crystal & space group & functional & shortest Au–Au bond length [Å] & nearest-neighbour Ca–Au distance [Å] & nearest-neighbour Au–Pb distance [Å] \\
\hline
tetragonal Ca$_2$Au$_2$Pb & P4/mbm & r2SCAN & 2.81 & 3.01 & 3.21 \\